Simulation summary

According to RPBE//rev-vdW-DF2, SiHN(CH3)2(a) → N(CH3)2(a) + SiH(a) at the Si-terminated TaSi2(10-12) surface (remark: not checked against measurements) has a reaction energy with each species adsorbed separately of -0.26 eV.